Relaxed structures from a DFT study of interstitial Be at the threading edge (a-type) dislocation in AlN (P63mc)

They can include metastable forms and reference structures, such as a clean host or a free molecule. Learned potentials proposed many of the starting structures, and made any amorphous part.

The defect in the dipole's cell (Al340BeN340), relaxed in r2SCAN:
681
Lattice="26.4386 0 -0.0002 1.6211 26.9622 -0.0001 0 0 9.9566" pbc="T T T"
Al 20.719 13.597 -0.001
Al 17.806 13.803 0.001
Al 14.89 14.012 0
Al 19.346 16.473 0.004
Al 16.424 16.689 0.013
Al 13.478 16.865 0.004
Al 21.019 19.074 0.031
Al 18.067 19.346 0.041
Al 15.075 19.52 0.015
Al 12.039 19.632 0.001
Al 16.867 22.135 0.01
Al 13.705 22.268 0.004
Al 18.745 24.661 0.001
Al 15.444 24.844 0.002
Al 19.969 22.014 0.111
N 8.989 9.05 1.822
N 25.101 16.4 1.831
N 23.623 19.025 1.781
N 26.412 19.321 1.835
N 24.367 21.815 1.815
N 27.519 22.074 1.845
N 22.181 0.13 1.898
N 18.912 0.159 1.908
N 25.492 0.255 1.891
N 2.379 0.431 1.89
N 15.589 0.351 1.909
N 5.693 0.599 1.896
N 12.266 0.562 1.906
N 8.978 0.666 1.903
N 20.563 2.804 1.897
N 23.795 2.818 1.894
N 0.634 2.932 1.893
N 17.323 2.884 1.903
N 3.953 3.104 1.895
N 14.021 3.066 1.905
N 7.313 3.306 1.901
N 10.664 3.291 1.905
N 19.008 5.508 1.897
N 22.182 5.471 1.892
N 25.368 5.514 1.891
N 2.157 5.642 1.895
N 15.806 5.626 1.903
N 12.523 5.844 1.91
N 5.457 5.859 1.904
N 8.988 6.24 1.934
N 20.661 8.185 1.887
N 23.721 8.18 1.882
N 17.621 8.28 1.89
N 26.774 8.27 1.88
N 3.338 8.454 1.876
N 14.634 8.457 1.887
N 6.214 8.742 1.855
N 11.761 8.735 1.861
N 22.195 10.886 1.877
N 25.178 10.938 1.871
N 19.219 10.959 1.885
N 1.689 11.111 1.87
N 16.28 11.137 1.888
N 4.594 11.359 1.867
N 13.378 11.366 1.88
N 7.491 11.607 1.857
N 10.486 11.608 1.861
N 20.728 13.628 1.877
N 23.674 13.603 1.861
N 17.815 13.82 1.89
N 26.599 13.768 1.859
N 3.067 14.01 1.865
N 14.904 14.033 1.889
N 5.994 14.221 1.866
N 11.98 14.229 1.878
N 8.988 14.295 1.87
N 22.209 16.274 1.86
N 19.333 16.487 1.888
N 1.548 16.668 1.855
N 16.426 16.708 1.902
N 4.486 16.864 1.865
N 13.485 16.884 1.891
N 7.479 16.968 1.873
N 10.492 16.974 1.881
N 20.896 19.156 1.909
N 18.025 19.363 1.918
N 2.911 19.504 1.858
N 15.059 19.537 1.902
N 5.927 19.622 1.872
N 12.035 19.64 1.891
N 8.981 19.669 1.882
N 16.857 22.125 1.905
N 4.231 22.218 1.872
N 7.392 22.31 1.884
N 10.547 22.328 1.893
N 13.697 22.265 1.902
N 22.165 24.358 1.914
N 25.558 24.536 1.883
N 18.763 24.597 1.916
N 2.45 24.736 1.881
N 15.445 24.821 1.911
N 5.725 24.888 1.887
N 8.966 24.971 1.895
N 12.194 24.95 1.903
N 20.102 21.872 1.973
Al 25.088 18.165 2.426
Al 26.054 21.092 2.427
Al 2.7 21.28 2.449
Al 23.951 23.57 2.443
Al 27.287 23.841 2.448
Al 22.179 1.944 2.474
Al 18.932 1.979 2.479
Al 25.456 2.051 2.472
Al 2.327 2.219 2.473
Al 15.638 2.154 2.483
Al 5.661 2.4 2.475
Al 12.307 2.366 2.482
Al 8.984 2.478 2.479
Al 20.586 4.606 2.479
Al 23.782 4.619 2.476
Al 0.57 4.724 2.476
Al 17.383 4.687 2.482
Al 3.845 4.889 2.479
Al 14.125 4.859 2.486
Al 7.21 5.095 2.5
Al 10.773 5.082 2.505
Al 19.11 7.307 2.485
Al 22.189 7.268 2.48
Al 25.277 7.311 2.478
Al 1.907 7.432 2.48
Al 16.058 7.423 2.488
Al 4.907 7.621 2.483
Al 13.068 7.612 2.49
Al 7.731 7.926 2.493
Al 10.241 7.918 2.494
Al 20.687 9.977 2.483
Al 23.702 9.972 2.477
Al 17.696 10.077 2.487
Al 26.705 10.065 2.474
Al 3.223 10.25 2.473
Al 14.75 10.258 2.486
Al 6.124 10.515 2.472
Al 11.85 10.511 2.479
Al 8.988 10.748 2.474
Al 19.222 12.745 2.488
Al 22.196 12.666 2.477
Al 25.18 12.721 2.468
Al 1.681 12.904 2.466
Al 16.295 12.935 2.489
Al 4.592 13.145 2.469
Al 13.383 13.154 2.485
Al 7.507 13.356 2.477
Al 10.468 13.357 2.482
Al 20.718 15.398 2.488
Al 23.69 15.369 2.462
Al 17.816 15.61 2.497
Al 26.612 15.551 2.454
Al 3.073 15.801 2.462
Al 14.902 15.825 2.494
Al 6.007 15.994 2.472
Al 11.965 16.003 2.487
Al 8.986 16.064 2.48
Al 22.241 18.023 2.465
Al 19.385 18.256 2.521
Al 1.496 18.46 2.45
Al 16.482 18.498 2.508
Al 4.448 18.648 2.464
Al 7.463 18.748 2.474
Al 13.515 18.668 2.493
Al 10.498 18.755 2.482
Be 23.649 20.507 2.462
Al 18.325 21.123 2.528
Al 15.224 21.319 2.496
Al 5.835 21.404 2.464
Al 12.1 21.425 2.484
Al 8.971 21.453 2.475
Al 20.391 23.676 2.515
Al 17.035 23.904 2.497
Al 4.125 24 2.46
Al 7.362 24.098 2.47
Al 10.571 24.118 2.478
Al 13.783 24.053 2.487
Al 22.17 26.217 2.474
Al 25.487 26.33 2.465
Al 18.83 26.404 2.486
Al 2.377 26.518 2.465
Al 15.503 26.617 2.485
Al 5.688 26.679 2.469
Al 12.221 26.75 2.48
Al 8.966 26.769 2.475
Al 21.221 20.679 3.041
N 23.029 20.659 3.962
N 7.7 7.834 4.344
N 10.273 7.828 4.346
N 8.988 10.717 4.331
N 23.68 15.353 4.336
N 26.613 15.537 4.34
N 22.12 17.976 4.326
N 25.033 18.158 4.301
N 1.472 18.444 4.339
N 18.927 1.998 4.391
N 22.178 1.962 4.386
N 25.458 2.076 4.381
N 2.328 2.248 4.382
N 15.635 2.177 4.394
N 5.665 2.427 4.39
N 12.302 2.393 4.397
N 8.984 2.501 4.394
N 20.587 4.616 4.383
N 23.782 4.632 4.38
N 0.566 4.742 4.379
N 17.386 4.7 4.388
N 3.841 4.911 4.385
N 14.13 4.877 4.393
N 7.225 5.127 4.394
N 10.756 5.114 4.398
N 19.114 7.303 4.377
N 22.189 7.268 4.374
N 25.272 7.311 4.37
N 1.892 7.426 4.367
N 16.072 7.411 4.377
N 4.875 7.597 4.361
N 13.1 7.585 4.37
N 20.684 9.965 4.371
N 23.703 9.962 4.365
N 17.689 10.058 4.376
N 26.709 10.052 4.361
N 3.228 10.231 4.361
N 14.744 10.235 4.375
N 6.129 10.486 4.353
N 11.846 10.482 4.361
N 22.192 12.65 4.361
N 19.204 12.72 4.374
N 25.187 12.706 4.352
N 1.694 12.885 4.355
N 16.276 12.908 4.379
N 4.606 13.123 4.356
N 13.367 13.131 4.373
N 7.514 13.336 4.351
N 10.46 13.336 4.357
N 20.686 15.361 4.365
N 17.787 15.574 4.387
N 3.081 15.782 4.351
N 14.884 15.802 4.383
N 6.014 15.979 4.357
N 11.954 15.986 4.372
N 8.984 16.051 4.363
N 19.31 18.201 4.403
N 16.454 18.479 4.397
N 4.44 18.639 4.357
N 7.46 18.743 4.366
N 10.493 18.749 4.375
N 13.503 18.657 4.386
N 18.256 21.13 4.417
N 25.961 21.082 4.355
N 2.67 21.284 4.363
N 15.206 21.323 4.404
N 5.826 21.41 4.371
N 12.095 21.429 4.389
N 8.968 21.459 4.379
N 20.384 23.64 4.417
N 23.913 23.641 4.366
N 17.033 23.924 4.413
N 27.272 23.857 4.367
N 4.12 24.019 4.373
N 7.362 24.115 4.38
N 10.572 24.133 4.388
N 13.782 24.07 4.398
N 22.153 26.237 4.395
N 18.827 26.422 4.399
N 25.486 26.361 4.382
N 2.377 26.546 4.378
N 15.5 26.645 4.398
N 5.691 26.705 4.382
N 8.968 26.791 4.387
N 12.219 26.772 4.393
Al 5.442 5.868 4.939
Al 12.535 5.851 4.945
Al 8.985 6.297 4.863
Al 8.988 8.991 4.944
Al 25.088 16.398 4.941
Al 1.548 16.649 4.945
Al 23.505 19.025 4.865
Al 26.351 19.295 4.928
Al 24.191 21.828 4.869
Al 25.544 24.556 4.948
Al 18.905 0.189 4.967
Al 22.181 0.152 4.958
Al 25.492 0.282 4.957
Al 15.584 0.38 4.973
Al 2.377 0.458 4.959
Al 5.693 0.622 4.961
Al 12.262 0.587 4.97
Al 8.976 0.685 4.965
Al 20.564 2.821 4.964
Al 23.798 2.838 4.96
Al 17.321 2.907 4.967
Al 0.634 2.957 4.959
Al 3.95 3.13 4.958
Al 14.02 3.091 4.966
Al 7.312 3.332 4.955
Al 10.662 3.318 4.958
Al 19.013 5.516 4.965
Al 22.183 5.48 4.963
Al 25.365 5.526 4.959
Al 15.816 5.635 4.962
Al 2.147 5.655 4.955
Al 20.662 8.18 4.968
Al 23.721 8.178 4.964
Al 17.624 8.27 4.972
Al 26.771 8.266 4.961
Al 3.331 8.441 4.962
Al 14.64 8.44 4.972
Al 6.218 8.707 4.955
Al 11.757 8.699 4.961
Al 19.211 10.941 4.975
Al 22.195 10.875 4.968
Al 25.184 10.928 4.961
Al 1.698 11.096 4.959
Al 16.269 11.113 4.976
Al 4.606 11.337 4.959
Al 13.365 11.341 4.971
Al 7.502 11.578 4.961
Al 10.473 11.578 4.965
Al 20.716 13.601 4.976
Al 23.677 13.591 4.958
Al 17.795 13.788 4.983
Al 26.609 13.755 4.953
Al 3.081 13.989 4.955
Al 14.886 14.007 4.978
Al 6.006 14.201 4.961
Al 11.964 14.207 4.973
Al 8.986 14.279 4.965
Al 22.186 16.245 4.953
Al 19.305 16.437 5.004
Al 16.408 16.681 4.989
Al 4.489 16.849 4.957
Al 13.47 16.865 4.982
Al 7.478 16.957 4.964
Al 10.485 16.962 4.972
Al 17.989 19.342 5.011
Al 2.882 19.491 4.951
Al 15.042 19.526 4.995
Al 5.915 19.617 4.961
Al 12.026 19.634 4.98
Al 8.974 19.666 4.97
Al 16.813 22.137 5.019
Al 27.459 22.069 4.953
Al 4.212 22.225 4.957
Al 7.385 22.318 4.964
Al 10.54 22.335 4.973
Al 13.683 22.273 4.986
Al 22.149 24.397 4.964
Al 18.755 24.62 4.996
Al 2.44 24.754 4.953
Al 15.439 24.848 4.982
Al 5.721 24.907 4.96
Al 8.964 24.988 4.966
Al 12.19 24.968 4.973
Al 20.797 19.074 5.067
Al 19.942 21.826 5.066
N 23.56 19.012 6.748
N 6.214 8.742 6.833
N 11.761 8.736 6.839
N 8.989 9.05 6.8
N 25.18 10.935 6.848
N 1.689 11.112 6.848
N 4.593 11.36 6.845
N 7.491 11.607 6.835
N 10.485 11.608 6.839
N 23.676 13.591 6.835
N 26.597 13.771 6.838
N 3.065 14.011 6.844
N 5.993 14.222 6.844
N 8.987 14.296 6.848
N 22.206 16.22 6.813
N 25.088 16.404 6.818
N 1.541 16.67 6.833
N 4.482 16.865 6.843
N 26.374 19.313 6.806
N 2.891 19.501 6.836
N 24.072 21.779 6.806
N 22.175 0.13 6.876
N 18.908 0.173 6.885
N 25.485 0.246 6.87
N 2.374 0.425 6.87
N 15.584 0.362 6.887
N 5.691 0.597 6.875
N 12.265 0.563 6.885
N 8.977 0.665 6.881
N 20.564 2.806 6.875
N 23.795 2.817 6.872
N 0.632 2.929 6.871
N 17.321 2.888 6.882
N 3.951 3.102 6.874
N 14.018 3.069 6.883
N 7.312 3.305 6.88
N 10.663 3.292 6.884
N 19.008 5.509 6.875
N 22.182 5.471 6.87
N 25.368 5.514 6.869
N 2.157 5.641 6.873
N 15.805 5.628 6.882
N 12.522 5.846 6.889
N 5.456 5.858 6.883
N 8.987 6.24 6.912
N 20.66 8.184 6.865
N 23.721 8.179 6.86
N 17.621 8.279 6.869
N 26.774 8.269 6.858
N 3.337 8.454 6.855
N 14.634 8.459 6.866
N 22.195 10.882 6.854
N 19.217 10.957 6.863
N 16.281 11.139 6.868
N 13.378 11.367 6.858
N 20.724 13.617 6.854
N 17.817 13.827 6.873
N 14.905 14.035 6.868
N 11.98 14.229 6.857
N 19.346 16.509 6.892
N 16.429 16.712 6.878
N 13.486 16.884 6.869
N 7.477 16.969 6.851
N 10.492 16.974 6.86
N 20.973 19.179 6.908
N 18.043 19.374 6.898
N 15.065 19.535 6.885
N 5.919 19.621 6.851
N 12.036 19.639 6.872
N 8.978 19.669 6.861
N 20.01 21.933 6.893
N 27.429 22.048 6.852
N 16.857 22.119 6.92
N 4.206 22.211 6.856
N 7.385 22.308 6.864
N 10.545 22.327 6.874
N 13.697 22.262 6.887
N 22.14 24.382 6.89
N 25.526 24.51 6.865
N 18.749 24.63 6.904
N 2.434 24.722 6.861
N 15.443 24.823 6.891
N 5.719 24.883 6.866
N 12.193 24.95 6.882
N 8.964 24.97 6.874
Al 25.453 2.046 7.45
Al 25.182 12.716 7.445
Al 1.68 12.906 7.444
Al 4.591 13.146 7.448
Al 23.692 15.35 7.438
Al 26.606 15.557 7.432
Al 3.068 15.804 7.44
Al 22.22 17.938 7.424
Al 25.044 18.183 7.393
Al 1.468 18.465 7.426
Al 4.435 18.65 7.441
Al 22.644 20.526 7.415
Al 25.877 21.053 7.385
Al 2.654 21.274 7.427
Al 5.822 21.403 7.443
Al 20.37 23.634 7.443
Al 23.874 23.579 7.419
Al 27.259 23.825 7.431
Al 4.115 23.995 7.44
Al 7.359 24.097 7.449
Al 22.155 26.224 7.449
Al 25.475 26.318 7.442
Al 2.371 26.509 7.444
Al 5.686 26.675 7.448
Al 22.178 1.944 7.451
Al 18.931 1.986 7.457
Al 2.325 2.216 7.451
Al 15.635 2.16 7.46
Al 5.66 2.398 7.454
Al 12.307 2.368 7.46
Al 8.984 2.478 7.457
Al 20.587 4.607 7.457
Al 23.782 4.618 7.454
Al 0.569 4.721 7.454
Al 17.382 4.69 7.461
Al 3.845 4.888 7.457
Al 14.124 4.861 7.464
Al 7.21 5.095 7.478
Al 10.772 5.082 7.483
Al 19.109 7.307 7.463
Al 22.19 7.268 7.458
Al 25.277 7.31 7.456
Al 1.907 7.431 7.458
Al 16.058 7.423 7.467
Al 4.907 7.621 7.461
Al 13.068 7.613 7.468
Al 7.731 7.926 7.471
Al 10.241 7.919 7.472
Al 20.686 9.975 7.461
Al 23.703 9.97 7.454
Al 17.695 10.076 7.466
Al 26.706 10.063 7.452
Al 3.223 10.251 7.452
Al 14.751 10.26 7.464
Al 6.124 10.515 7.451
Al 11.85 10.512 7.457
Al 8.988 10.748 7.452
Al 19.219 12.741 7.467
Al 22.196 12.661 7.454
Al 16.297 12.94 7.468
Al 13.384 13.156 7.463
Al 7.506 13.357 7.455
Al 10.468 13.358 7.46
Al 20.715 15.382 7.467
Al 17.823 15.626 7.478
Al 14.907 15.828 7.47
Al 6.004 15.995 7.45
Al 11.966 16.003 7.465
Al 8.985 16.065 7.458
Al 19.446 18.324 7.497
Al 16.506 18.506 7.483
Al 7.459 18.749 7.452
Al 13.522 18.668 7.471
Al 10.498 18.755 7.461
Al 18.428 21.148 7.47
Al 15.235 21.317 7.476
Al 12.101 21.424 7.464
Al 8.968 21.453 7.454
Al 17.044 23.907 7.467
Al 10.571 24.117 7.457
Al 13.785 24.053 7.465
Al 18.826 26.419 7.459
Al 15.504 26.619 7.462
Al 12.22 26.749 7.459
Al 8.965 26.768 7.453
N 25.273 7.31 9.348
N 1.893 7.424 9.345
N 4.876 7.597 9.34
N 13.1 7.587 9.348
N 7.7 7.834 9.322
N 10.274 7.829 9.324
N 20.684 9.964 9.35
N 23.704 9.96 9.343
N 26.712 10.049 9.339
N 3.23 10.231 9.339
N 6.129 10.486 9.331
N 11.848 10.483 9.339
N 8.989 10.718 9.309
N 22.195 12.645 9.34
N 25.194 12.696 9.33
N 1.697 12.884 9.332
N 4.607 13.124 9.334
N 7.516 13.336 9.329
N 10.462 13.337 9.335
N 23.7 15.324 9.316
N 20.703 15.355 9.346
N 26.622 15.534 9.316
N 3.084 15.783 9.33
N 6.016 15.98 9.335
N 8.987 16.052 9.341
N 22.219 17.89 9.298
N 25.054 18.155 9.268
N 1.474 18.446 9.317
N 4.44 18.64 9.334
N 7.463 18.744 9.344
N 22.644 20.611 9.33
N 25.879 21.061 9.301
N 2.652 21.28 9.335
N 5.823 21.41 9.348
N 27.26 23.853 9.344
N 18.929 2.004 9.37
N 22.18 1.964 9.364
N 25.456 2.073 9.359
N 2.327 2.246 9.36
N 15.633 2.183 9.373
N 5.665 2.426 9.368
N 12.303 2.393 9.376
N 8.985 2.501 9.372
N 20.588 4.618 9.362
N 23.782 4.632 9.358
N 0.566 4.74 9.357
N 17.386 4.702 9.366
N 3.841 4.91 9.363
N 14.129 4.879 9.371
N 7.225 5.127 9.373
N 10.756 5.115 9.376
N 19.114 7.303 9.355
N 22.19 7.268 9.352
N 16.073 7.412 9.356
N 17.689 10.06 9.354
N 14.747 10.239 9.353
N 19.206 12.722 9.353
N 16.284 12.919 9.358
N 13.372 13.134 9.351
N 17.815 15.605 9.365
N 14.899 15.81 9.362
N 11.96 15.988 9.35
N 19.446 18.291 9.384
N 16.517 18.493 9.379
N 10.502 18.749 9.354
N 13.527 18.659 9.365
N 18.437 21.142 9.42
N 15.252 21.317 9.384
N 12.11 21.427 9.368
N 8.972 21.459 9.357
N 23.884 23.613 9.353
N 20.392 23.685 9.401
N 17.05 23.926 9.388
N 4.116 24.017 9.351
N 7.362 24.114 9.358
N 10.575 24.131 9.366
N 13.791 24.066 9.376
N 22.156 26.246 9.375
N 18.827 26.446 9.378
N 25.479 26.351 9.357
N 2.374 26.541 9.355
N 15.503 26.643 9.378
N 5.69 26.703 9.36
N 8.968 26.79 9.366
N 12.221 26.77 9.372
Al 8.985 6.297 9.841
Al 18.91 0.197 9.947
Al 22.183 0.156 9.936
Al 25.49 0.278 9.933
Al 2.376 0.456 9.936
Al 5.693 0.621 9.939
Al 12.263 0.586 9.948
Al 8.977 0.684 9.943
Al 20.565 2.823 9.943
Al 23.799 2.839 9.938
Al 17.321 2.909 9.945
Al 0.633 2.955 9.936
Al 3.95 3.129 9.936
Al 14.018 3.093 9.945
Al 7.312 3.331 9.933
Al 10.662 3.318 9.937
Al 19.013 5.517 9.944
Al 22.184 5.481 9.941
Al 25.365 5.526 9.937
Al 15.815 5.636 9.941
Al 2.147 5.654 9.933
Al 5.442 5.867 9.917
Al 12.535 5.853 9.923
Al 20.662 8.18 9.947
Al 23.722 8.177 9.942
Al 26.772 8.264 9.94
Al 3.331 8.441 9.94
Al 14.641 8.442 9.95
Al 6.218 8.707 9.934
Al 11.757 8.7 9.939
Al 8.988 8.991 9.922
Al 22.196 10.871 9.947
Al 25.187 10.922 9.94
Al 1.699 11.095 9.937
Al 4.606 11.337 9.937
Al 13.367 11.343 9.95
Al 7.502 11.578 9.939
Al 10.474 11.578 9.943
Al 23.685 13.574 9.94
Al 26.612 13.753 9.929
Al 3.082 13.99 9.933
Al 6.007 14.202 9.939
Al 8.987 14.279 9.943
Al 25.097 16.391 9.909
Al 1.552 16.65 9.922
Al 4.492 16.849 9.935
Al 7.48 16.958 9.942
Al 23.547 18.991 9.894
Al 26.353 19.297 9.902
Al 2.883 19.491 9.928
Al 5.917 19.617 9.939
Al 8.979 19.665 9.947
Al 24.128 21.793 9.903
Al 27.427 22.058 9.898
Al 4.204 22.223 9.929
Al 7.385 22.317 9.941
Al 22.166 24.412 9.944
Al 25.536 24.544 9.925
Al 2.435 24.749 9.93
Al 5.72 24.905 9.937
Al 8.966 24.986 9.944
Al 15.581 0.389 9.952
Al 17.624 8.271 9.95
Al 19.211 10.942 9.954
Al 16.272 11.119 9.953
Al 11.966 14.208 9.951
Al 22.215 16.2 9.954
Al 10.489 16.962 9.95
Al 10.548 22.333 9.95
Al 12.194 24.965 9.951
